Calculated properties

the gas-phase oxidative addition Rh(hfac)(CO)2 + CH3OH → RhH(CH3O)(hfac)(CO)2 (hfac: hexafluoroacetylacetonate) was studied in transition-state theory with Eckart tunneling on PW6B95-D3(BJ)//ωB97X-D3(BJ) (remark: the same calculation in ωB97M-V missed its lab check on rates; may be far slower at low pressure), where its log10 of the rate constant in cm³ molecule⁻¹ s⁻¹ (100 °C, high-pressure limit) equals -39.4, its log10 of the rate constant in cm³ molecule⁻¹ s⁻¹ (200 °C, high-pressure limit) equals -34.1, its log10 of the rate constant in cm³ molecule⁻¹ s⁻¹ (300 °C, high-pressure limit) equals -30.6 and its log10 of the rate constant in cm³ molecule⁻¹ s⁻¹ (400 °C, high-pressure limit) equals -28.2.
Within r²SCAN with HSE06 band edges, interstitial Ni in MgZn3Se4 [P-43m] (an ordered alloy) (remark: a lower state may be missing) is found to have a zero phonon line (hole capture at charge 0) of 1.51 eV, a relaxation energy (hole capture at charge 0) of 0.32 eV, a mean phonon energy (hole capture at charge 0) of 25 meV, a lower bound on the Huang Rhys factor (hole capture at charge 0) of 12.8, a classical barrier to nonradiative capture (hole capture at charge 0) of 1.11 eV and an emission width at 300 K (hole capture at charge 0) of 0.31 eV.
Within LC-ωPBE-D3(BJ)/SMD//B3LYP-D4, Ge–O bond cleavage in Ge(OH)3-OSiH3 (a cluster model of SiGe oxide) by HF in aqueous solution (no explicit water beyond the model, etchant concentration 1 mol·L⁻¹, associative mechanism) (remark: this method missed its lab check; the change with temperature is unreliable) is found to have a log10 of the Eyring rate per bond in s⁻¹ (80 °C, 1 mol/L of etchant) of 1.1.
An added P atom (bonded to 3 O at 1.60 to 1.64 Å; 5.1 Å into the amorphous GeO2 from the interface) at a Ge dangling bond (backed by three O) with P in place of the Ge (charge 0; 5.1 Å into the amorphous GeO2 from the interface) in a stack of crystalline Ge(001) with a nitrided GeO2 overlayer was studied in PBEsol ΔSCF on HSE06 geometries (remark: atoms' shifts narrowly missed their lab check; one small model of the interface), where its core-level P 2p3/2 binding energy (from the valence band maximum of Ge, calibrated to one measured line) equals 132.10 eV.
thermal ALD of Cu on Cu(111) from Cu(hfac)2, then Al(CH3)3 (doses: 10 Pa for 2 s then 100 Pa for 10 s, with 5 s purges, hfac: hexafluoroacetylacetonate) was studied in a mean-field microkinetic model on rev-vdW-DF2 (worse than guessing on published processes) (remark: this model missed its lab check; the precursor already loosens a ligand as it lands; the model has no sink for the precursor's carbon, so any that stays limits growth; no growth of Cu, with solid C favoured; that may be false, as this functional puts deposition too far uphill), where its net Cu growth per cycle (200 °C) equals 0.15 atoms/nm².
Carbon interstitial migration in hexagonal TaSi2 (tantalum disilicide) [P6222, no. 180] (highest-energy TS for 3D migration, C coordination: 2 Si + 2 Ta) was studied in r2SCAN, where its shortest C-Si distance equals 1.82 Å, its shortest C-Ta distance equals 2.00 Å, its distance of C from the nearest ideal Si site equals 1.52 Å and its length of C's hop equals 1.53 Å.
N2O(ads) on CH2CHCH2-precovered Rh(111) with a CH2CHCH2 areal density of 3.0 × 10^14 cm⁻² (simulation cell of 1.01 nm² in the surface plane) was studied in rev-vdW-DF2 (remark: this method missed its lab check on clean surfaces), where its adsorption energy (negative if bound) equals -0.74 eV and its change in adsorption energy from the clean surface (positive if weaker) equals -0.14 eV.
a gallium dangling bond back-bonded to three nitrogen atoms near the interface of SiO2 on polar GaN faces (0.7 Å into the GaN from interface 1, the Ga face, (0001), of GaN against SiO2, total charge 0, reaction: Ga• + HCl → Ga-Cl + H) was studied in r²SCAN+rVV10 (remark: one path at one site in one model; the released atom ends up bonded, not free; an end point may not be fully relaxed; the path dips below its start; not checked against measurements), where its reaction energy (final less initial state) equals 0.50 eV.
Within RPBE//r²SCAN+rVV10, the reaction O-H* + O-VOCl2* → (O)2VOCl* + HCl (later ligand exchange; following O-H* + VOCl3 → O-VOCl2* + HCl; the grafted V is bonded to one O of the surface) on amorphous SiO2 with 4.1 OH per nm² (1.45 nm² cell) (remark: not checked against measurements; one patch of a glass that a learned potential made) is found to have a reaction energy (to the separated products) of 0.43 eV, a reaction energy (to the adsorbed products, before desorption) of 0.39 eV and a desorption energy of the gaseous product of 0.05 eV.
Within r²SCAN+rVV10, held-flat layered hexagonal Al0.75Sc0.25N with 6.25% O substituting on the anion sublattice and 2.08% charge-compensating vacancies on the cation sublattice (epitaxially strained to the (0001) plane of the wurtzite phase at 0% biaxial strain, single Al35Sc12N45O3 SQS) is found to have a volume per cation site of 20.06 Å³, a c/a ratio of 1.386 and a mean in-plane stress (positive if tensile) of -26.4 GPa.
Within HSE06 + transition-state theory with a kT/h prefactor, a Si dangling bond (backed by three Si, a centre of the Pb family) near the interface of Si(001)/SiO2 interface (0.9 Å into the Si from interface 1, total charge -1, reaction: Si-H + H in a bond of the channel → bare Si + H2) (remark: one path at one site in one model; the bonds that change differ from those named; this method missed its lab check) is found to have a log10 of the zero-point-corrected reverse rate per second (at 125 °C) of 6.8 and a log10 of the zero-point-corrected reverse rate per second (at 400 °C) of 9.5.
Vacancy-assisted molybdenum migration in cubic OsAl [Pm-3m, no. 221] (starting from Mo_Os + V_Os, lowest-energy pair with Mo moved to the Al site) was studied in r2SCAN (remark: not checked against measurements; the host rearranges differently round the pair and the lone vacancy), where its solute-vacancy binding energy (positive if they attract) equals 0.63 eV.
a single Mg adatom at an A step (with a square microfacet) of Os(0001) was studied in transition-state theory on PBEsol with r²SCAN+rVV10's prefactor (remark: the same calculation in r2SCAN+rVV10 missed its lab check on barriers; only a scale, as the barrier is under 3 kT), where its rate per path of hopping on the terrace (25 °C) equals 1.5e+11 s⁻¹, its rate per path of hopping on the terrace (100 °C) equals 2.6e+11 s⁻¹, its rate per path of hopping on the terrace (250 °C) equals 5e+11 s⁻¹ and its rate per path of hopping on the terrace (400 °C) equals 7.2e+11 s⁻¹.
Bi diffusion along the coincidence interface of Cu(111) with bcc Ta(110) (14:10 interface supercell, azimuthal rotation 10.2°, misfit strain of 3.1% and -2.7% taken up by Ta) was studied in PBEsol (remark: the same calculation in r2SCAN missed its lab check; an idealized interface), where its migration barrier of the pair of substitutional Bi and a vacancy on Cu sites (along [-101]) equals 1.52 eV and its migration barrier of the pair of substitutional Bi and a vacancy on Cu sites (along [1-21]) equals 1.52 eV.
Within PBEsol ΔSCF on r²SCAN+rVV10 geometries, an N atom (bonded to 2 C and Hf; one of 3 alike) of intact adsorbed Hf(NMe2)4 on aminated m-HfO2(001) with 3.8 bridging NH2/nm² and 3.8 bridging OH/nm² (θ = 0.95 nm⁻²) (remark: its lab check passed, but had no case like this; the surface is metastable, as it has a lower form; at best metastable, as a reacted form is lower) is found to have a core-level N 1s binding energy (from the vacuum level of the adsorbate-free surface, calibrated to one measured line) of 402.07 eV.
The [0001]-oriented step edge on the (10-10) face of hexagonal Co (cobalt metal) [P63/mmc, no. 194] (monolayer-high step on the unreconstructed (3-1-20) vicinal surface, 6.1 Å wide terraces with closely spaced top two planes, PBEsol minimum-energy edge termination with 7-fold coordinated Co as its least coordinated atom) was studied in RPBE on rescaled PBEsol geometries (remark: such dipoles came out smaller than the few measured ones), where its step dipole moment per period (positive if it lowers the work function) equals 0.164 D.